Within DFT-PBEsol, YMn3Al2Ga2O12 in C2/m (remark: not the ground state) is found to have a formation energy of -2.32 eV/atom.
Within DFT (LDA), TiTeSe4O12 in P-1, No. 2 (remark: doubtful: it includes the strain energy of another functional's geometry) is found to have a formation energy of -1.40 eV/atom.
The (11-20) surface of KCdSbCl6 in P312 (13.7 Å film) was studied in DFT-r2SCAN, where its ionization energy equals 6.88 eV.
Sn substituting for P (site 1 of 2) in NaP4N7 in C2/c, No. 15 (sublattice concentration 1/16) was studied in DSH (remark: doubtful), where its computed widest gap near the Fermi level equals 3.600 eV.
The (010) face of Ca2AlTaO6 in P2_1/c, No. 14 (film thickness 5.4 Å) was studied in DFT-PBEsol, where its electron affinity equals 1.71 eV.
As substituting for Ge (site 3 of 10) in Sn2Ge5 in Cm, No. 8 (sublattice concentration 1/30) was studied in r2SCAN+SOC, where its density of states within about 0.4 eV of the Fermi level equals 0.118 states/eV per atom.
Zn substituting for Cu in Cu2CoGeS4 in I-42m, No. 121 (sublattice concentration 1/8) was studied in DFT-HSE06 (remark: not the ground state), where its computed widest gap near the Fermi level equals 1.314 eV, its computed gap between filled and empty levels equals 0.000 eV, its net spin moment of the cell equals 11 μB and its largest spin moment on one atom equals 2.381 μB.
Within DFT-r2SCAN, SrV4O10 in P-1 is found to have a formation energy of -2.76 eV/atom.
Ti4AuAsN2 in P-6m2, No. 187 was studied in SevenNet-l3i5 (machine-learned potential), where its lowest optical phonon at the zone centre (negative if imaginary) equals 61.03 cm⁻¹.
The (10-10) face of Sc2Zr3N4 in P-3m1, No. 164 (film thickness 8.3 Å) was studied in HISS (remark: doubtful: it includes the strain energy of another functional's geometry), where its surface energy equals 2.67 J/m2.
Within DFT-r2SCAN, ordered BaTe0.75Se0.25 in Im-3m, No. 229 is found to have a volume of 36.6 Å³/atom.
Within DD-r2SCANH, Mg substituting for Cu in Cu2MnZrS4 in Fmm2, No. 42 (sublattice concentration 1/8) is found to have a computed gap between filled and empty levels of 0.844 eV, a net spin moment of the cell of 1 μB and a largest spin moment on one atom of 4.239 μB.
The (010) face of MnFe2Ni3 in Amm2, No. 38 (film thickness 6.9 Å) was studied in BEEF-vdW, where its net magnetic moment equals 1.77 μB/atom.
Within DFT-r2SCAN, NiCo2Te4 in I4_1/amd, No. 141 is found to have a density of states within about 0.4 eV of the Fermi level of 0.419 states/eV per atom.
ordered SnS1.5Te0.5 in Pmc2_1, No. 26 was studied in r2SCAN+D3(BJ), where its formation energy equals -0.44 eV/atom.
TaMoIr3Co3 in Amm2, No. 38 was studied in MACE-MPA-0 (machine-learned potential), where its volume equals 13.5 Å³/atom.
Y2ScTe2 in P4/mbm, No. 127 was studied in BEEF-vdW (remark: doubtful: it includes the strain energy of another functional's geometry), where its formation energy equals -0.94 eV/atom.
In4HgSeTe2 in P2/m, No. 10 was studied in DFT-r2SCAN, where its lattice constant a equals 7.234 Å, its lattice constant b equals 4.365 Å and its lattice constant c equals 7.624 Å.
SrMg2Y in P4/mmm, No. 123 was studied in DFT-r2SCAN, where its density of states within about 0.4 eV of the Fermi level equals 0.872 states/eV per atom.
Within DFT (LDA), ordered HfAs0.5P0.5 in R-3m, No. 166 (remark: doubtful: it includes the strain energy of another functional's geometry) is found to have a formation energy of -1.20 eV/atom.
Within DFT-HSE06, Si2GeN4 in P2_1/m, No. 11 is found to have a computed widest gap near the Fermi level of 5.316 eV and a computed gap between filled and empty levels of 5.316 eV.
Within DFT-HSE06, Cs4TeSSe4 in Cm is found to have a computed band gap of 1.89 eV.
Within GW (G0W0 from r2SCAN), InAlSbAs in P3m1 is found to have a computed smallest direct gap of 0.721 eV.
Cr substituting for vanadium in V2W in I4/mmm, No. 139 (sublattice concentration 1/18) was studied in DFT-r2SCAN, where its density of states within about 0.4 eV of the Fermi level equals 1.132 states/eV per atom.
Within DFT-r2SCAN, a neutral Zr antisite on the Ir site in Zr4IrGa in P4/mcc, No. 124 (24-site supercell) is found to have a density of states within about 0.4 eV of the Fermi level of 1.071 states/eV per atom.
The (110) face of Zr3ZnIn2 in P4/mmm, No. 123 (film thickness 6.5 Å) was studied in HISS, where its work function equals 3.84 eV.
A neutral Sb vacancy (site 1 of 2) in Pd12CuSb3 in P4/mmm (32-atom cell) was studied in DFT-r2SCAN, where its mean outward shift of the defect site's first shell of neighbours equals -0.013 Å and its largest shift of a host atom equals 0.141 Å.
Within DFT-PBEsol, a neutral Al antisite on the As site (site 4 of 7) in ordered AlAs0.875Sb0.125 in Cm, No. 8 (32-site supercell) is found to have a mean outward shift of the defect site's first shell of neighbours of 0.097 Å and a largest shift of a host atom of 0.130 Å.
The (110) face of Ge5Te6 in C2/m, No. 12 (film thickness 11.6 Å) was studied in DFT-HSE06 (remark: doubtful: this k-mesh is coarse for a metal), where its electron affinity equals 4.42 eV.
The (11-20) face of Ga4AlN2As3 in R3m, No. 160 (film thickness 7.3 Å) was studied in DFT-r2SCAN (remark: doubtful: it includes the strain energy of another functional's geometry), where its surface energy equals 0.17 J/m2.
TaIr2 in Pnma, No. 62 was studied in DFT-r2SCAN, where its lattice constant a equals 5.557 Å, its lattice constant b equals 3.949 Å and its lattice constant c equals 8.361 Å.
CrSi4P4 in P1, No. 1 was studied in DFT-PBEsol (remark: doubtful: the average over energy may be far from the value at the Fermi level itself, and can even change the other way), where its spin polarisation near the Fermi level equals -83.85 %.